Q: What does r²SCAN give for LaTaSi3 in P63/mmc?
A: The V/N is 19.4 Å³/atom.

Q: What does r²SCAN give for Mg₂VO₃(PO₄) in Cm?
A: The V/N is 11.3 Å³/atom.

Q: What does r2SCAN+rVV10 give for SrB2Br8 in C2/c?
A: The V/N is 29.4 Å³/atom.

Task: estimate the r2SCAN+rVV10 result for BaMnSiSe₄ in P2₁/m.
Answer: V/N 26.4 Å³/atom

Q: What does r²SCAN give for La₂AgO₄ in I4/mmm?
A: The V/N is 15.2 Å³/atom.

Q: What does r²SCAN give for Ba₃Ca₂Mg₃ in Immm?
A: The V/N is 42.6 Å³/atom.

Q: What does r²SCAN give for Cm2(CN2)3 in C2/m?
A: The V/N is 13.8 Å³/atom.

Q: What does r²SCAN give for CrMn₃Ge in Cm?
A: The V/N is 14.3 Å³/atom.

Q: What does r²SCAN give for RhPt12In3 in P4/mmm?
A: The V/N is 15.9 Å³/atom.

Q: What does r2SCAN+rVV10 give for Cs₂Ag₂VTe₄ in C222?
A: The V/N is 35.0 Å³/atom.

Q: What does r²SCAN give for Ta4Nb5Pd2 in P-1?
A: The V/N is 17.3 Å³/atom.

Task: estimate the r²SCAN result for La₃PdSi₃ in C2/m.
Answer: V/N 24.5 Å³/atom

Task: estimate the r²SCAN result for Sr₄Ag₃Au in Pmm2.
Answer: V/N 31.0 Å³/atom

Task: estimate the r²SCAN result for Cs₄Cd₂PbSn in Amm2.
Answer: V/N 47.4 Å³/atom

Q: What does r2SCAN+rVV10 give for K₂GeI₂Cl₂ in I4/mmm?
A: The V/N is 33.6 Å³/atom.

Task: estimate the r²SCAN result for Sr₃Ca₃Pd₄ in Amm2.
Answer: V/N 27.6 Å³/atom